{"compound": "surface reaction CH2C(CH2)CH2O_ads → CH2C(CH2)CHO_ads + H_ads on single-crystal Ru(10-11)", "method": "rev-vdW-DF2", "remark": "this method missed its lab check; the saddle is mainly another motion than the bond's breaking", "forward barrier E_a,fwd, referenced to the adsorbed reactant [eV]": 0.43}